Computed values

Calculations on Fe at an interstitial site (Feᵢ) in ordered In₀.₅Al₀.₅P (P-4m2) with r2SCAN yield a QTAIM charge of the Fe atom with the defect in the +3 charge state of 0.86 e, a QTAIM charge of the Fe atom with the defect in the +2 charge state of 0.72 e, a QTAIM charge of the Fe atom with the defect in the +1 charge state of 0.53 e and a QTAIM charge of the Fe atom with the defect in the 0 charge state of 0.11 e.